isolated N adatom on an unsupported 1T-HfSe2 monolayer was studied in dielectric-dependent range-separated hybrid r2SCAN (remark: the same atoms are lower as another defect; such values missed their lab check), where its (+/0) CTL above the VBM equals 0.61 eV, its donor ionization energy (+/0) equals 1.44 eV and its ε(+1/0) − E_vac equals -5.88 eV.
Al(CH2CHCH2)(C2H5)2 on Al-terminated Ni2Al3(10-11) was studied in optB88-vdW//rev-vdW-DF2 (remark: the same calculation in rev-vdW-DF2 missed its lab check on binding energies), where its harmonic Gibbs free energy of adsorption at 10 Pa and 200 °C equals -0.96 eV, its harmonic Gibbs free energy of adsorption at 10 Pa and 300 °C equals -0.65 eV and its harmonic Gibbs free energy of adsorption at 10 Pa and 400 °C equals -0.35 eV.
Within r²SCAN, cubic Cu1 Zn1 [#221] (stretched along [111], otherwise unconstrained) (remark: not checked against measurements; in r2SCAN an instability sets in before the peak) is found to have an engineering strain at the peak of the tensile stress–strain curve of 17.5 %.
Mo_Si substitutional defect at the coincidence-site interface of tetragonal-phase WSi2(110) and Ti-terminated TiN(111) (interfacial solute density of one atom per 0.71 nm², 4:9 surface cells in coincidence at 0.2°, TiN side strained by 1.2% and 0.4%) was studied in r²SCAN (remark: this method missed its lab check; an idealized interface, with no sites tried inside the TiN; the conductor would break within itself first), where its Rice-Wang change in work of separation per solute atom, solute on the TiN fracture surface (negative if embrittling) equals 2.01 eV and its solute effect on work of separation, ΔW_sep per unit area, solute on the TiN cleavage surface equals 0.45 J/m2.
Within r²SCAN, an O atom (bonded to 3 Ga; 1.91 Å from the defect) at interstitial H (charge +1; as a hydroxyl; nearest metals Ga at 2.5 Å, Ga at 2.5 Å, Ga at 2.6 Å, Ga at 2.8 Å and Ga at 2.8 Å) in a-Ga2O3 (remark: not checked against measurements; a learned potential made the glass; without the cell's charged background, about 0.2 eV higher per unit of positive charge; with the core hole its sign may differ) is found to have an O 1s XPS binding energy shift (initial-state approximation) referenced to the mean of all O sites in the defect-free film of 0.46 eV and an initial-state O 1s core-level shift (CLS) from the same atom's binding energy in the pristine structure of 0.26 eV.
Within harmonic transition-state theory on optB88-vdW//rev-vdW-DF2, the reaction Ta((CH3)3CN)(N(CH3)2)2* → Ta((CH3)3CN)(N(CH3)2)* + N(CH3)2* on N-terminated ε-TaN(10-11) (remark: the same calculation in rev-vdW-DF2 missed its lab check on barriers) is found to have a log10 of the forward rate coefficient in s⁻¹ at 200 °C of 3.6, a log10 of the forward rate coefficient in s⁻¹ at 300 °C of 5.3, a log10 of the forward rate coefficient in s⁻¹ at 400 °C of 6.5 and a log10 of the backward rate constant in site⁻¹ s⁻¹ at 300 °C and unit coverages of 4.1.
A Ga atom (bonded to 4 O; 3.90 Å from the defect) at interstitial H (charge -1; as a hydroxyl; nearest metals Ga at 2.3 Å, Ga at 2.5 Å, Ga at 2.5 Å, Zn at 3.0 Å and Zn at 3.5 Å) in amorphous oxide of Ga and Zn in the atomic ratio 1:2 was studied in r²SCAN (remark: not checked against measurements; a learned potential made the glass; metals trap two of the electrons, and in HSE06 such forms are almost never as stable as charge +1; without the cell's charged background, about 0.2 eV higher per unit of positive charge; with the core hole its sign may differ), where its Ga 1s XPS binding energy shift (initial-state approximation) referenced to the mean of all Ga sites in the defect-free film equals -0.38 eV and its initial-state Ga 1s core-level shift (CLS) from the same atom's binding energy in the pristine structure equals -0.17 eV.
Within harmonic transition-state theory on RPBE//rev-vdW-DF2, the reaction Ru(C2H5)Cp(CO)2* → Ru(C2H4)Cp(CO)2* + H* on Ru(10-15) precovered with 8.9 CO per nm² (1.69 nm² cell) (remark: may be too fast, as any rise to the separated fragments isn't counted; the reactant is unbound in this method, so this means little) is found to have a log10 of the forward rate coefficient in s⁻¹ at 200 °C of -0.3, a log10 of the forward rate coefficient in s⁻¹ at 300 °C of 2.0 and a log10 of the forward rate coefficient in s⁻¹ at 400 °C of 3.6.
the reaction OC(O)CFO* → CFO* + CO2* on Ir(100) was studied in harmonic transition-state theory on optB88-vdW//rev-vdW-DF2 (remark: the same calculation in rev-vdW-DF2 missed its lab check on barriers), where its log10 of the forward rate coefficient in s⁻¹ at 200 °C equals 4.8, its log10 of the forward rate coefficient in s⁻¹ at 300 °C equals 6.1, its log10 of the forward rate coefficient in s⁻¹ at 400 °C equals 7.0 and its log10 of the backward rate constant in site⁻¹ s⁻¹ at 300 °C and unit coverages equals 0.1.
The band of the O-H stretch of hydrogen-bonded OH bonded to two Hf (the higher in wavenumber of 2 such; one mode per cell) at the reacting site before the step O-H* + O-HfCl3* → (O)2HfCl2* + HCl (earlier: HfCl4 binds at O-H and loses Cl as HCl; one surface proton had also moved) on hydroxylated m-HfO2(001) with 7.6 bridging OH/nm² (1.1 nm² supercell) was studied in rev-vdW-DF2 (remark: not checked against measurements), where its out-of-plane IR intensity per cell equals 3.8 km/mol.
A neutral N atom on Si's site in Cl/Si(001)-(2×1) (surface cell area 2.36 nm²) was studied in rev-vdW-DF2//r2SCAN+rVV10 (remark: r2SCAN+rVV10 missed its lab check; includes a rearrangement of the surface; other bonds change too; the dopant has lost some of that site's bonds), where its layer-9-to-top-layer segregation energy, negative values favour segregation equals -0.75 eV.
Within LDA, an antiparallel bilayer of H-WTe2 on ZrS2 in AbC BaB stacking (stacking written from the bottom layer up, anion sites capitalized, lattice mismatch fully accommodated by strain) (remark: not checked against measurements; rough, as the gap is nearly or fully closed) is found to have an energy relative to AbC AcA stacking of 51.86 meV per unit cell, a perpendicular distance between facing atomic planes of neighbouring layers of 3.174 angstrom, a ΔV (top vacuum − bottom vacuum) of 499.0 mV, an interlayer C-mode frequency (rigid-layer approximation) of 9.1 cm^-1 and an ω_LBM (rigid layers) of 31.5 cm^-1.
Within r2SCAN+rVV10, the band of the O-H stretch of hydrogen-bonded OH bonded to Ti (the lower in wavenumber of 2 such; 2 modes per cell) on hydroxylated TiO2 (anatase) (001), terminal OH density 4.7/nm² (1.3 nm² supercell) (remark: such values missed their lab check in r2SCAN+rVV10; the real surface's full reconstruction is left out) is found to have a harmonic vibrational frequency (intensity-weighted average) of 2960 cm^-1 and a harmonic frequency ω of the deuterated analog (D for H) of 2163 cm^-1.
a wurtzite-structured Al0.86B0.14N(0001) thin film with titanium (0001) top and bottom electrodes shorted together (t = 8 cation layers, cation-ordered alloy (minority species in zigzag chains), Ti (hcp) strained to lattice-match the film, monodomain state) was studied in PBEsol on r2SCAN+rVV10 geometries (remark: the same calculation in HSE06 missed its lab check; an electrode reconstructed; an interface reacted), where its n-type Schottky barrier with polarisation pointing away from the interface equals 1.26 eV, its electron barrier height for polarization directed toward the interface equals 1.29 eV, its hole Schottky barrier height with polarization pointing away from the interface equals 2.78 eV and its hole barrier height for polarization directed toward the interface equals 2.75 eV.
Within HSE06 on r2SCAN geometries, an O atom (bonded to 2 Ga and 2 Zn; to 2 Ga and 1 Zn without the defect; 3.94 Å from the defect) at an O vacancy with one H 2.8 Å away (charge -1; as H on metal; the missing O was bonded to 1 Ga and 2 Zn; the metals nearest to the vacant site are Zn at 1.5 Å, Ga at 1.6 Å, Zn at 1.9 Å, Zn at 3.2 Å and Zn at 3.5 Å) in amorphous oxide of Ga and Zn in the atomic ratio 1:5 (remark: such values missed their lab check; a learned potential made the glass; metals trap two of the electrons, and in HSE06 such forms are almost never as stable as charge +1) is found to have a ¹⁷O C_Q of 3.27 MHz.
Within HSE, the F-Al pair (FO–AlHf) in ordered Hf0.5Zr0.5O2 [#7] (polar orthorhombic phase, Hf and Zr in alternate (001) planes, charge -1, spin 1/2, on the O site with 2 Hf and 1 Zr at a mean 2.11 Å, about C1 symmetry, nucleus: Zr with 7 O at 2.04 to 2.30 Å, 3.55 Å from the atom with the most spin) (remark: not checked against measurements) is found to have an e²qQ/h (⁹¹Zr) of 20.6 MHz and a nuclear quadrupole coupling asymmetry η of 0.58.
The reaction O-Mg(C5H5)* + H2 → O-MgH* + CpH (co-reactant's ligand exchange; following O-H* + MgCp2 → O-Mg(C5H5)* + CpH; the grafted Mg is bonded to one O and one OH of the surface) on α-cristobalite SiO2(101) with a single-silanol surface concentration of 4.9 × 10¹⁴ cm⁻² (1.63 nm² surface cell) was studied in rev-vdW-DF2//r2SCAN+rVV10 (remark: r2SCAN+rVV10 missed its lab check on barriers), where its E(TS) − E(adsorbed reactants) equals 1.07 eV, its transition-state energy relative to the separated reactants equals 1.02 eV, its ΔE‡_rev (adsorbed products → TS) equals 0.41 eV and its overall activation energy (maximum energy increase from any state to any later state, including desorption) equals 1.26 eV.
a Sn monomer at a close-packed step on W(110) was studied in transition-state theory on PBEsol with r2SCAN+rVV10's prefactor (remark: the same calculation in r2SCAN+rVV10 missed its lab check on barriers), where its rate constant k(25 °C) per path for descent of the step by hopping equals 0.26 s⁻¹, its rate constant k(100 °C) per path for descent of the step by hopping equals 100 s⁻¹, its rate constant k(250 °C) per path for descent of the step by hopping equals 91000 s⁻¹ and its rate constant k(400 °C) per path for descent of the step by hopping equals 3.9e+06 s⁻¹.
Within LAK on r2SCAN geometries, an In atom (bonded to 5 O; to 6 O without the defect; 2.68 Å from the defect) at an O vacancy with one H 2.5 Å away (charge -1; as H on metal; the missing O was bonded to 3 In and 1 Zn; the metals nearest to the vacant site are In at 1.6 Å, In at 1.8 Å, Zn at 2.7 Å, In at 2.7 Å and In at 3.3 Å) in non-crystalline In–Ga–Zn oxide with [In]:[Ga]:[Zn] = 5:1:3 (remark: such values missed their lab check, which had only other elements; a learned potential made the glass; metals trap two of the electrons, and in HSE06 such forms are almost never as stable as charge +1) is found to have a ¹¹⁵In quadrupole coupling C_Q (eQV_zz/h) of -234 MHz.
Within harmonic transition-state theory on RPBE//rev-vdW-DF2, the reaction Mo(C6H6)2* → Mo(cyclo[CCHCHCHCHCH])(C6H6)* + H* on Mo(111) (remark: an adsorbate's ring lies on the surface, and has nearly left its metal) is found to have a log10 of the backward rate constant in site⁻¹ s⁻¹ at 300 °C and unit coverages of -18.0.
The etch step (*Ge)GeCl3 + Cl(g) → *Ge• + GeCl4(g) (Cl• breaking the last Ge-Ge back bond) on Ge(111) with one H on each top Ge atom (surface unit cell of 1.25 nm²) was studied in RPBE//r2SCAN+rVV10 (remark: not checked against measurements; without the halogen atom's spin-orbit coupling), where its reaction energy from the separated reactants to the separated products, at the best site found equals -1.60 eV.
Within r2SCAN+rVV10, the band of the rock of NH2 bonded to Si (mixed with the Si-N stretch of NH2 bonded to Si; motion of the slab's own bonds; the lower in wavenumber of 2 such; one mode per cell) at the reacting site after the step N-H* + N-Hf(NH2)3* → (N)2Hf(NH2)2* + NH3 (earlier: HfCl4 binds at N-H and loses Cl as HCl, then NH3 replaces the grafted group's Cl with NH2, releasing HCl (three times)) on β-Si3N4(0001) with 6.0 NH2 and 6.0 NH per nm² (1.5 nm² cell) (remark: not checked against measurements; the product may have lower forms; less sure, as it couples to atoms that were held) is found to have an out-of-plane IR intensity per cell of 0.9 km/mol.
Within rev-vdW-DF2, the decomposition of AlH(CH3)2* to AlH(CH3)* + CH3* on Cl-covered Al/Co-terminated CoAl(110) at 6.6 Cl/nm² (0.91 nm² surface supercell) (remark: this method missed its lab check on clean surfaces' barriers; a bond is so stretched that an adsorbate may be little more than its pieces; an adsorbed state may be short-lived; the barrier may be too high, as the path starts above the reactants' lowest state; further bonds break past the saddle) is found to have a reverse reaction barrier with respect to separately adsorbed products of 0.68 eV.
Within RPBE + harmonic transition-state theory on rescaled r2SCAN geometries and vibrations, C migration by the interstitial mechanism in Mo3Al [Pm-3n] (remark: not checked against measurements) is found to have a log10 of the diffusion coefficient in m²/s at 100 °C of -14.9, a log10 of the diffusion coefficient in m²/s at 400 °C of -11.3, a log10 of the diffusion coefficient in m²/s at 800 °C of -9.6, an activation energy for diffusion from the Arrhenius slope at 400 °C of 0.60 eV and a common logarithm of the diffusion frequency factor D₀ in m²/s at 400 °C of -6.9.
Within r²SCAN, an added Mo atom in a-MgAl2O4 (for q = +1, averaged over cells with only the lowest-energy site of each counted) (remark: a learned potential made the glass) is found to have a Q_B(Mo) of 0.74 e and a N↑ − N↓ of 4 Bohr magnetons.
Within PBE0-D3(BJ)/SMD//B3LYP-D4, aqueous-phase scission of the silicon–oxygen bond in SiF3-OSi(OH)3 (a molecular model for SiO2) by the F⁻ ion (1 further explicit water, etchant at 1 mol/L, associative path) (remark: this method missed its lab check; with so few waters the separated reactants lie too high, so the etchant seems too reactive) is found to have a Gibbs free energy of association of the separated reactants into the reactant complex at 25 °C of -21.5 kJ mol⁻¹, an activation free energy from the separated reactants to the first transition state (Si–F bond formation) at 25 °C of -17.4 kJ mol⁻¹, a ΔG for forming the first intermediate, an adduct, from the separate reactants at 25 °C of -71.2 kJ mol⁻¹, a G_rel(TS2) at 25 °C (Si–O bond making, isolated reactants = 0) of -44.8 kJ mol⁻¹, a ΔG(IM2) relative to isolated reactants (adduct, T = 25 °C) of -52.6 kJ mol⁻¹ and a Gibbs energy of the third activated complex (breaking of the Si-O bond and transfer of H) minus that of the separated reactants at 25 °C of 0.5 kJ mol⁻¹.
An O atom (bonded to 1 In and 2 Ga; 3.56 Å from the defect) at an O vacancy (charge +2; the missing O was bonded to 3 Ga; nearest metals Ga at 2.1 Å, Ga at 2.4 Å, Ga at 3.0 Å, Ga at 3.1 Å and Ga at 3.6 Å) in amorphous oxide of In and Ga in the atomic ratio 1:5 was studied in r²SCAN (remark: such values missed their lab check; a learned potential made the glass; includes a lasting rearrangement of the glass; the sign means little, as η is near 1), where its ¹⁷O C_Q equals -4.70 MHz and its asymmetry parameter of the nuclear quadrupole interaction equals 1.
Within r²SCAN, a suspended (110)-oriented film, 1.82 nm in thickness, of orthorhombic titanium disilicide [#63] ([001] transport at 300 K, 32-atomic-layer slab with two Si-terminated surfaces, each cleaved 0.40 Å above the underlying Si layer) (remark: not checked against measurements) is found to have a ballistic Landauer conductance per unit width at μ − E_F = -0.2 eV of 5.71 G₀/nm, a ballistic Landauer conductance per unit width at μ − E_F = -0.1 eV of 5.71 G₀/nm, a ballistic Landauer conductance per unit width at μ − E_F = +0.1 eV of 6.95 G₀/nm and a ballistic Landauer conductance per unit width at μ − E_F = +0.2 eV of 7.50 G₀/nm.
ZnO:Y (P6₃mc) with [Y] = 5.9×10²⁰ cm⁻³ (1.39% of Zn sites) (non-SOC calculation, ordered array of neutral impurities, host at its undoped r2SCAN lattice constants) was studied in r²SCAN (remark: the same calculation in HSE06 missed its lab check), where its E_F − E_VBM equals 2.113 eV, its absorption-edge blueshift equals 0.968 eV, its conduction-electron optical mass m_opt equals 0.397 mₑ and its bare free-carrier plasmon energy equals 1.43 eV.
A gain peak (mostly the symmetric C-H stretch of CH3 bonded to N) in the infrared difference spectrum (after less before, reacting groups only, field normal to the surface, 20 cm-1 line width) of the step O-H* + Hf(NMe2)4 → O-Hf(NMe2)3* + HNMe2 on AlN(10-10) with OH and H coadsorbed one per site on all first-layer Al and N atoms respectively (0.9 nm² supercell) was studied in r2SCAN+rVV10 (remark: noisy force constants; the product may have lower forms), where its ω_harm equals 2924 cm^-1.
Within optB88-vdW//rev-vdW-DF2, the reaction Mo(NH3)P(PF3)3* → MoP(PF3)3* + NH3* on Mo/N-terminated β-Mo2N(001) (remark: this method puts whole depositions too far uphill; the program warned about an electronic state) is found to have a reaction energy E_rxn, non-interacting separate adsorbates of -0.96 eV.
Within PBEsol on HSE06 geometries, C on O's site next to Ge on Al's site in α-Al2O3 [R-3c] (charge 0, spin 1/2, about C1 symmetry, nucleus: O with 4 Al at 1.86 to 1.99 Å, 2.74 Å from the atom with the most spin, mean of 2 alike) is found to have an a_iso(¹⁷O) of -23.7 MHz, an axial component of the ¹⁷O hyperfine tensor, (A∥ − A_iso)/2 of -6.76 MHz, a C_Q(¹⁷O) of 2.18 MHz and a Voronoi spin population of the atom of 0.046 electrons.